Calculated properties

polar dissociation of an isolated TaCl5(CO) molecule to TaCl4(CO)⁺ and Cl⁻ by electron impact by ωB97M-V//ωB97X-D3(BJ) (remark: not checked against measurements) → thermochemical threshold energy at 0 K 7.18 eV
[AuCl(H2O)3]²⁺ dissolved in water, square planar, singlet by ωB97M-V/SMD//B3LYP-D4 with no outer waters → intrinsic atomic orbital charge on Au 1.47 e, intrinsic atomic orbital charge on the Cl ligand -0.36 e, mean intrinsic atomic orbital charge per water ligand 0.30 e, intrinsic atomic orbital charge on the most positive H 0.481 e
elementary step CHCH2OH* + * → CCH2OH* + H* on Ru(0001) by harmonic transition-state theory on optB88-vdW//rev-vdW-DF2 (remark: the same calculation in rev-vdW-DF2 missed its lab check on barriers) → log10 of the forward rate constant in s⁻¹ (200 °C) 12.0, log10 of the forward rate constant in s⁻¹ (300 °C) 12.3, log10 of the forward rate constant in s⁻¹ (400 °C) 12.5, log10 of the backward rate constant in s⁻¹ (300 °C, per site at unit coverages) 7.7
In-doped monoclinic HfO2 (P21/c) with In on 6.25% of cation sites and charge-compensating vacancies on 1.56% of O sites, clamped to the polar phase's (001) plane at +2% biaxial strain, in its own lowest orientation, one quasi-random Hf30In2O63 cell by GGA-PBEsol (remark: not checked against measurements) → shortest edge of the pseudocubic cell 5.123 Å, middle edge of the pseudocubic cell 5.129 Å, longest edge of the pseudocubic cell 5.335 Å
fluorinated alpha-Al2O3(0001), 15.3 F/nm², reaction Al* + F* + H2(g) → AlH* + HF(g) at a top Al atom (originally bonded to 3 O and 3 F), 1.37 nm² cell by RPBE//r2SCAN+rVV10 (remark: not checked against measurements) → reaction energy of the ligand's uptake 1.68 eV
gas-phase ligand exchange MoH2Cp2 + AlI3 → MoHCp2I + AlHI2 by r2SCAN-D4//ωB97X-D3(BJ) (remark: not checked against measurements; the saddle lies below the separated products) → activation enthalpy at 298 K (from separated reactants, singlet path) 20.8 kJ/mol
Mg–Br pair (neutral atoms, isolated), lowest electronic state found, spin-unrestricted by scalar-relativistic r2SCAN → expectation value of S² (2 Å apart) 0.75, expectation value of S² (2.2 Å apart) 0.75
Si(100)-(2×1), with one NH2 and one H on each dimer, and every NH2 on the same side of the row, band of the antisymmetric N-H stretch of NH2 bonded to Si (3 modes per cell) at the reacting site before the step N-H* + SiMe3(NMe2) → N-SiMe3* + HNMe2, 1.2 nm² cell by GGA-PBEsol (remark: not checked against measurements; rough, from few k-points) → infrared intensity (per cell, summed over both in-plane directions) 200 km/mol